| Compound | Space group | System | Theory | Remark | Orientationally averaged effective hole mass (harmonic average) [m0] |
|---|---|---|---|---|---|
| Li₂CuW₂O₈ (lithium copper tungsten oxide) | P1̄ | +3% uniaxial strain along [100], other dimensions held | DFT-PBE | doubtful | 1.586 |